Ga5AlN6 (P3m1), substitutional lead on the gallium site (site 5 of 5), 1 in 20 by LDA => computed widest gap in the density of states around E_F 1.409 eV, computed E_LUMO − E_HOMO 0.000 eV
germanium(IV) nitride (I-43d), substitutional indium on the germanium site, 1 in 12 by PET-OMat-S (machine-learned potential) => energy of substitution 1.71 eV
TaW3Si8 (P4/mmm), neutral silicon vacancy defect (next to 5 Si, 2 Ta and 3 W), 24-atom cell by PBEsol => density of states within about 0.4 eV of the Fermi energy 0.365 states/eV per atom
tetragonal zirconium dioxide, (100) face, 9.0 Å film by PBE => E_vac − E_CBM 2.06 eV; vs measured: ZrO2 (phase not stated): electron affinity 2.07 eV
YGa2Al3N6 (Cm) by PBEsol => computed widest gap in the density of states around E_F 2.247 eV, computed E_LUMO − E_HOMO 2.247 eV
Hf2Te2HF3 (Fmmm) by PBEsol => cell volume per atom 22.5 Å³/atom
bcc nickel by PBE (remark: doubtful) => density of states within about 0.4 eV of the Fermi energy 1.679 states/eV per atom, spin polarization ratio near the Fermi energy -53.54 %
Hf2Ta3CN4 (Cm) by PBE => formation energy -1.30 eV/atom
HfPb2Si3N8 (C2) by SCAN (remark: doubtful: it includes the strain energy of another functional's geometry) => formation energy -0.49 eV/atom
Na2CuTiS4 (P-6m2), neutral Cu-on-S antisite (next to 3 Cu), 32-atom cell by PBEsol => density of states within about 0.4 eV of the Fermi energy 0.479 states/eV per atom
TiAgAl2 (P4/mmm) by r2SCAN+D3(BJ)-ATM => density of states within about 0.2 eV of the Fermi energy 0.483 states/eV per atom, Fermi-surface average of v_F 4.491 10⁵ m/s, Hill-averaged shear modulus G_H 56.37 GPa, isotropic Young's modulus in the Voigt–Reuss–Hill (VRH) scheme 146.3 GPa, elastic stiffness coefficient c11 212.6 GPa, elastic stiffness coefficient c12 50.35 GPa
Fe2W2Ni (Cmmm) by PBEsol => cell volume per atom 12.3 Å³/atom